DFT results

scalar-relativistic MP2 run on pair of neutral O and F atoms in vacuum, energies in the center-of-mass system, collision at zero impact parameter, lowest state found (remark: not checked against measurements; the basis may hold a barely bound electron too tightly) finished: minimum internuclear distance at a collision energy of 30 eV = 0.765 Å
scalar-relativistic MP2 run on an isolated pair of neutral Ne and Cl atoms, lowest electronic state found, head-on collision, by centre-of-mass energy (remark: not checked against measurements) finished: minimum internuclear distance at a collision energy of 1 eV = 1.995 Å, minimum internuclear distance at a collision energy of 3 eV = 1.709 Å, minimum internuclear distance at a collision energy of 10 eV = 1.373 Å, minimum internuclear distance at a collision energy of 30 eV = 1.053 Å, minimum internuclear distance at a collision energy of 100 eV = 0.784 Å, minimum internuclear distance at a collision energy of 300 eV = 0.582 Å
scalar-relativistic CCSD(T) run on pair of neutral V and Cu atoms in vacuum, energies in the center-of-mass system, collision at zero impact parameter, lowest state found (remark: not checked against measurements) finished: minimum internuclear distance at a collision energy of 3000 eV = 0.3595 Å
scalar-relativistic r2SCAN run on pair of neutral Be and Ne atoms in vacuum, energies in the center-of-mass system, collision at zero impact parameter, lowest state found (remark: not checked against measurements) finished: minimum internuclear distance at a collision energy of 1000 eV = 0.1995 Å, minimum internuclear distance at a collision energy of 3000 eV = 0.1051 Å